Calculated properties

Task: estimate the r2SCAN+SOC result for monoclinic AlGa3N2PAs [Cm].
Answer: energy of mixing from Ga4N2PAs and Al4N2PAs in the I-42m structure -3.732 meV/atom